{"formula": "tetragonal calcium indium vanadium oxide Ca₂InVO₆", "sg": "P4/mmm, #123", "xc": "r²SCAN", "ρ [g/cm3]": 4.587, "mean nearest-neighbor separation [Å]": 2.074, "a [Å]": 3.968, "lattice parameter c [Å]": 7.859, "average nearest-neighbor distance at the 12-coordinate Ca site [Å]": 2.801}
{"formula": "rhombohedral ZnSiS₃", "sg": "R3c, #161", "xc": "PET-OMat-S (machine-learned potential)", "remark": "without LO-TO splitting", "highest Γ-point phonon frequency [cm^-1]": 386}
{"formula": "wurtzite GaN", "sg": "P6₃mc, #186", "case": "+2% strain along the [0001] axis, no transverse cell relaxation", "xc": "r2SCAN+D3(BJ)", "calculated smallest valence-to-conduction band gap at the same k-point [eV]": 2.292, "lab value": "unstrained GaN (wurtzite, P63mc): band gap = 3.5 eV (300 K)"}
{"formula": "trigonal indium gallium nitride InGaN₂", "sg": "P3m1, #156", "case": "P3m1 chemical order, 12% hetero-pairs", "xc": "GGA-PBE", "remark": "doubtful: it includes the strain energy of another functional's geometry", "formation energy [eV per atom]": -0.07}